DFT results

Formula & Case & Method & Si-O distance (bond to the leaving group) [Å] & Magnitude of the imaginary frequency [cm-1] \\
\hline
the third transition state in the aqueous cleavage of the Si-O bond of Si(OSiH3)F2-OSiH3 (a cluster model of SiO2) by water (helped by ethylenediamine) & 3 further explicit waters, etchant at 1 mol/L, associative path; at this point: H transfer & B3LYP-D4/C-PCM & 1.667 & 838 \\